amorphous Al2O3 with 7.2 OH per nm², (dimethylamino)trimethylsilane adsorbed, 1.11 nm² cell, gas at 10 Pa by transition-state theory on rev-vdW-DF2//r²SCAN+rVV10 (remark: not checked against measurements; one patch of a glass that a learned potential made; the slab has a lower form) → log10 of the equilibrium fractional coverage by the intact molecule, ignoring reactions (250 °C) -7.3
unsupported (110) slab of rutile GeO2 (space group P42/mnm) containing 4 cation layers, 2×1 surface supercell (36 Å²), each surface carrying 2 substitutional NH on O sites by r²SCAN+rVV10 (remark: not checked against measurements; sensitive to the arrangement of H; the k-mesh can miss a band edge) → electron affinity (from the bulk band edge, mean of both faces) 3.96 eV
gaseous SiHEt, name: ethylhydridosilicon by binary-encounter-Bethe (BEB) theory on Hartree-Fock orbitals with an ωB97M-V threshold (remark: not checked against measurements) → electron-impact ionization rate coefficient (Maxwellian electrons, kT = 2 eV) 5.6e-16 m³/s, electron-impact ionization rate coefficient (Maxwellian electrons, kT = 3 eV) 3.4e-15 m³/s, electron-impact ionization rate coefficient (Maxwellian electrons, kT = 5 eV) 1.8e-14 m³/s, electron-impact ionization rate coefficient (Maxwellian electrons, kT = 10 eV) 7.9e-14 m³/s
amorphous phase of In-Ga-Zn-O with 1:1:2 cation stoichiometry, O atom (neighbours Ga at 1.88 Å (which has 4 O), In at 2.09 Å (6 O), In at 2.16 Å (5 O); 2.43 Å from the defect) at interstitial H (charge -1; as H on metal; nearest metals Ga at 1.6 Å, Ga at 2.4 Å, In at 2.4 Å, Zn at 2.5 Å and Zn at 3.2 Å) by DFT (r2SCAN) (remark: not checked against measurements; a learned potential made the glass; usually not the lowest form at this charge; without the cell's charged background, about 0.2 eV higher per unit of positive charge; with the core hole its sign may differ) → initial-state O 1s binding-energy shift (relative to its element's mean in the defect-free film) -0.66 eV, initial-state O 1s binding-energy shift (relative to the same atom without the defect) -0.60 eV
reaction SiI3CH3* → SiI2CH3* + I* on Si-terminated ZrSi2(021) (axes c < a < b) by rev-vdW-DF2 (remark: not checked against measurements) → reaction energy (each species adsorbed separately) -1.77 eV
A-La2O3, oxygen–lanthanum divacancy, charge -2, spin 1/2, on the O site with 4 La at a mean 2.39 Å, about Cs symmetry, nucleus: La with 7 O at 2.36 to 2.75 Å, 5.51 Å from the atom with the most spin by PBEsol on HSE06 geometries (remark: the isotropic part lacks core polarization) → isotropic ¹³⁹La hyperfine coupling a 19.0 MHz, axial ¹³⁹La hyperfine coupling b (A∥ = a + 2b) 0.38 MHz
attack of aqueous NH3 on SiH(SiH3)2–H (molecular model of Si) with Si–H bond rupture, direct reaction in 1 M etchant without forming an adduct, 3 extra explicit solvent waters by r²SCAN-D4/SMD//B3LYP-D4 (remark: this method missed its lab check; the change with temperature is unreliable; rough, as its top isn't a saddle) → log10 of the Eyring rate per bond in s⁻¹ (80 °C, 1 mol/L of etchant) -11.7
elementary step CF3CHO* + * → CF3CO* + H* on Ru(0001) by r²SCAN+rVV10//rev-vdW-DF2 (remark: not checked against measurements) → reaction energy (each species adsorbed separately) -0.34 eV